Cd2Co3O8 in C2/m, No. 12; r²SCAN; shear elastic modulus: 56 GPa; Young's modulus: 152 GPa
GdPdSi3 in P2/m, No. 10, (110) facet; r²SCAN+rVV10; work function φ: 4.06 eV
MgNiGe2O6 in C2/c, No. 15; r²SCAN+U, with HSE06's ε∞; static relative permittivity: 8.0
Y2GeI2 in R-3m, No. 166; HSE06+D3; volume: 30.8 A^3/atom